First-principles data

cubic ZrAuIn [F-43m] by r2SCAN (remark: doubtful: two programs disagree under PBEsol) -> real part of the complex refractive index at 193 nm 1.406
B2 ruthenium aluminide by LDA -> real part of the complex refractive index at 193 nm 2.965, optical extinction coefficient at a wavelength of 193 nm 1.283
cubic Li8Rh4AlGa3 [P-43m] by PBEsol (remark: doubtful: two programs disagree under PBEsol) -> real part of the complex refractive index at 193 nm 1.123
Ni3Ag5Au4In4 [P-43m] by r2SCAN (remark: doubtful: two programs disagree under PBEsol) -> real part of the complex refractive index at 193 nm 1.177
monoclinic Lu4Te3SO3 [C2] by PBEsol -> real part of the complex refractive index at 193 nm 2.008, optical extinction coefficient at a wavelength of 193 nm 2.000
BaSrTaNbO6 [F-43m] by r2SCAN -> real part of the complex refractive index at 193 nm 2.514
Li8Rh4Al3Ga [P-43m] by PBEsol (remark: doubtful: two programs disagree under PBEsol) -> real part of the complex refractive index at 193 nm 1.006
cubic Li2RhAl [F-43m] by PBEsol (remark: doubtful: two programs disagree under PBEsol) -> real part of the complex refractive index at 193 nm 0.895, optical extinction coefficient at a wavelength of 193 nm 1.093
monoclinic Ge4SeTeS2 [Pm] by PBEsol -> real part of the complex refractive index at 193 nm 1.258, optical extinction coefficient at a wavelength of 193 nm 2.400
rhombohedral Al6AsP5 [R3] by PBEsol (remark: doubtful) -> real part of the complex refractive index at 193 nm 1.222
YCuMo2O8 [P-1] by GW (G0W0 from r²SCAN) -> real part of the complex refractive index at 193 nm 1.848, optical extinction coefficient at a wavelength of 193 nm 1.364
MgCdTe2 [P4/mmm] by TM (remark: doubtful) -> real part of the complex refractive index at 193 nm 1.263
monoclinic Zr2SeS [Pc] by HSE06 (remark: doubtful) -> real part of the complex refractive index at 193 nm 2.471, optical extinction coefficient at a wavelength of 193 nm 1.790
wurtzite silicon carbide, sulfur replacing carbon, 1 in 18 by r2SCAN (remark: doubtful) -> real part of the complex refractive index at 193 nm 3.844
D03 WTa3 by MS2 -> real part of the complex refractive index at 193 nm 1.398
tetragonal SrAu3Ga [P4/nmm] by r2SCAN (remark: doubtful: two programs disagree under PBEsol) -> real part of the complex refractive index at 193 nm 1.228
tetragonal InAg6Al [P4/mmm] by r2SCAN (remark: doubtful: two programs disagree under PBEsol) -> real part of the complex refractive index at 193 nm 1.093
orthorhombic SnZnTe2 [Pmmn] by rev-vdW-DF2 -> real part of the complex refractive index at 193 nm 1.217, optical extinction coefficient at a wavelength of 193 nm 2.252
MgZrRhGa [F-43m] by MS0 -> real part of the complex refractive index at 193 nm 1.315, optical extinction coefficient at a wavelength of 193 nm 2.062
WMo3 [Fm-3m] by PBEsol -> real part of the complex refractive index at 193 nm 0.919
tetragonal hafnium germanate [P4/nbm] by r2SCAN (remark: doubtful: two programs disagree under PBEsol) -> real part of the complex refractive index at 193 nm 2.637, optical extinction coefficient at a wavelength of 193 nm 0.684